{"formula": "hexagonal S2Ti", "sg": "P6_3mc", "case": "two-dimensional crystal, 5-layer-thick film", "xc": "r2SCAN+D3(BJ)", "remark": "doubtful: the smearing may have much effect on the result", "EA [eV]": 5.91}
{"formula": "tetragonal TeY5", "sg": "P4/mmm", "xc": "r²SCAN", "length of lattice vector a [Å]": 3.893, "cell parameter along the c axis [Å]": 12.26, "crystallographic density Dx [g cm⁻³]": 5.112, "average nearest-neighbour interatomic distance [Å]": 3.381, "separation of the closest pair of atoms [Å]": 3.255}
{"formula": "tetragonal As2BaFeRh", "sg": "I-4m2", "case": "(100) surface, slab thickness = 4.0 Å", "xc": "PBEsol", "remark": "doubtful", "DOS within ~0.2 eV of EF [states/eV per atom]": 0.781, "DOS spin polarization near EF [%]": -31.74}
{"formula": "CaMnRhP2", "sg": "I-4m2", "case": "(100) surface, 3.9 Å film", "xc": "PBEsol", "E_vac − EF [eV]": 3.55}